Calculated properties

α-Ga₂O₃, vanadium at the Ga position, 1 out of 16
functional: PBEsol
net magnetic moment of the simulation cell (spin only): 1.998 μ_B
largest single-site spin moment (m_max): 1.556 μ_B

rhombohedral Li₇TaO₆ [R3], Ge at the Li position (site 1 of 3), 1 out of 14
functional: DD-RSH-CAM
net magnetic moment of the simulation cell (spin only): 1 μ_B
largest single-site spin moment (m_max): 0.713 μ_B

chalcopyrite CuGaS2 [I-42d], C substituting for S, 1 in 16
functional: PBEsol
remark: doubtful
net magnetic moment of the simulation cell (spin only): 0.125 μ_B
largest single-site spin moment (m_max): 0.035 μ_B

hexagonal InGaO₃, Ca at the In position, 1 out of 6
functional: r2SCAN
net magnetic moment of the simulation cell (spin only): 1.002 μ_B
largest single-site spin moment (m_max): 0.073 μ_B

pseudobrookite-type MgTi₂O₅, Si at the O position (next to 2 Mg and 2 Ti), 1 out of 30
functional: mBEEF
net magnetic moment of the simulation cell (spin only): 1.999 μ_B
largest single-site spin moment (m_max): 0.511 μ_B

monoclinic ZrSnPtS₆ [Cm], neutral Zr monovacancy, 36-atom supercell
functional: rVV10
net magnetic moment of the simulation cell (spin only): 0.000 μ_B
largest single-site spin moment (m_max): 0.428 μ_B

hexagonal Ti₂Cu₃Al [P6₃/mmc], neutral Al monovacancy, 36-atom supercell
functional: HSE06
remark: doubtful
net magnetic moment of the simulation cell (spin only): 21.24 μ_B

rhombohedral MgZn₂WO₆ [R3], neutral W monovacancy, 40-atom supercell
functional: r2SCAN+D3(BJ)-ATM
net magnetic moment of the simulation cell (spin only): 6 μ_B
largest single-site spin moment (m_max): 0.796 μ_B

hexagonal InN, Re at the In position, 1 out of 24
functional: mTASK
remark: doubtful: the moment doesn't fit the electron count, so bands are partly filled on this k-mesh
net magnetic moment of the simulation cell (spin only): 2.25 μ_B
largest single-site spin moment (m_max): 1.606 μ_B

tetragonal ordered Ge₀.₅Si₂.₅N₄ [I4̄], neutral native N interstitial, 28-atom supercell
functional: PBEsol+D3
net magnetic moment of the simulation cell (spin only): 1 μ_B
largest single-site spin moment (m_max): 0.188 μ_B

orthorhombic Ca₂Ga₂O₅ [Ima2], Ge at the O position (4-fold site), 1 out of 20
functional: optPBE-vdW
net magnetic moment of the simulation cell (spin only): 2 μ_B
largest single-site spin moment (m_max): 0.680 μ_B

InGa6AlN8 [F-43m], neutral N vacancy (next to 3 Ga and 1 In), 32-atom cell
functional: HSE06
remark: doubtful
net magnetic moment of the simulation cell (spin only): 0.500 μ_B
largest single-site spin moment (m_max): 0.070 μ_B

tetragonal Au₉CuIn₂ [P4/mmm], Co at the Au position (site 4 of 4), 1 out of 18
functional: r2SCAN
remark: doubtful
net magnetic moment of the simulation cell (spin only): 1.827 μ_B

Mg3N2 [Ia-3], Co substituting for Mg, 1 in 24
functional: r2SCAN+rVV10
net magnetic moment of the simulation cell (spin only): 3 μ_B
largest single-site spin moment (m_max): 2.352 μ_B

monoclinic Sc₄N₂Se₃ [C2/m], neutral Sc monovacancy (3-fold site), 27-atom supercell
functional: r2SCAN+rVV10
net magnetic moment of the simulation cell (spin only): 3 μ_B
largest single-site spin moment (m_max): 0.628 μ_B

tetragonal Mn₃B₂ [P4/mbm], neutral B monovacancy, 40-atom supercell
functional: PBEsol
remark: doubtful
net magnetic moment of the simulation cell (spin only): 28.49 μ_B

K2TlSbCl6 [R3], neutral K vacancy (site 1 of 2), 30-atom cell
functional: r2SCAN
remark: doubtful: the moment doesn't fit the electron count, so bands are partly filled on this k-mesh
net magnetic moment of the simulation cell (spin only): 0.778 μ_B
largest single-site spin moment (m_max): 0.156 μ_B

Cd2HfSnO6 [R3], Bi substituting for Sn, 1 in 4
functional: r2SCAN
remark: doubtful
net magnetic moment of the simulation cell (spin only): 0.926 μ_B

trigonal SnSi₁₁ [P31m], neutral Si monovacancy (site 5 of 5), 36-atom supercell
functional: optPBE-vdW
remark: doubtful
net magnetic moment of the simulation cell (spin only): 0.496 μ_B
largest single-site spin moment (m_max): 0.090 μ_B

monoclinic TaCl₄ [C2/m], neutral native Ta interstitial, 40-atom supercell
functional: HSE06+D3(BJ)
net magnetic moment of the simulation cell (spin only): 1 μ_B

Ca2Al2O5 [Fmmm], Pb substituting for Al (4-fold site), 1 in 8
functional: r2SCAN+rVV10
net magnetic moment of the simulation cell (spin only): 1 μ_B
largest single-site spin moment (m_max): 0.228 μ_B

In4Ga3AlAs8 [Pm], neutral In vacancy (site 3 of 4), 32-atom cell
functional: PBEsol
remark: doubtful: the moment doesn't fit the electron count, so bands are partly filled on this k-mesh
net magnetic moment of the simulation cell (spin only): 0.781 μ_B
largest single-site spin moment (m_max): 0.157 μ_B

triclinic LiMoS₂ [P1̄], neutral antisite Mo on the Li sublattice (site 1 of 2), 32-atom supercell
functional: AM05
net magnetic moment of the simulation cell (spin only): 1 μ_B
largest single-site spin moment (m_max): 0.570 μ_B

CoC₄N₂H₄Cl₂, neutral antisite N on the C sublattice in a sheet, 26-atom supercell
functional: HSEsol
net magnetic moment of the simulation cell (spin only): 7 μ_B
largest single-site spin moment (m_max): 2.670 μ_B